{"compound": "δ-Al₃Ni₂", "space_group": "P-3m1", "system": "Fe_Al (11-fold site), 1 in 18", "method": "r²SCAN", "density of states N(E) averaged over approximately EF ± 0.4 eV [states/eV per atom]": 0.315, "spin polarization near the Fermi level [%]": -5.08, "net μ_spin per cell [Bohr magnetons]": 3.862, "maximum spin magnetic moment on a single atom [Bohr magnetons]": 3.224}
{"compound": "MoPd6Zn", "space_group": "P4/mmm", "system": "neutral Zn vacancy, 32-atom cell", "method": "HSE", "density of states N(E) averaged over approximately EF ± 0.4 eV [states/eV per atom]": 0.370}
{"compound": "Ti₂VRuO₆", "space_group": "R3", "system": "neutral Ti_Ru, 40-atom cell", "method": "N12", "density of states N(E) averaged over approximately EF ± 0.4 eV [states/eV per atom]": 0.650, "spin polarization near the Fermi level [%]": 32.91, "net μ_spin per cell [Bohr magnetons]": 10.42, "maximum spin magnetic moment on a single atom [Bohr magnetons]": 1.950}
{"compound": "CaAu₅Ga₂", "space_group": "Immm", "method": "HSE", "density of states N(E) averaged over approximately EF ± 0.4 eV [states/eV per atom]": 0.329}